How well do first-principles methods describe Ca3GaAs3 (Pnma)?

Density
- experiment: 4.02 g/cm³ (orthorhombic, calculated from X-ray cell)
- calculated, r2SCAN+rVV10: 4.06 g/cm³
- calculated, HSE: 3.98 g/cm³
- calculated, r²SCAN: 4.01 g/cm³
- calculated, r2SCANh: 4.01 g/cm³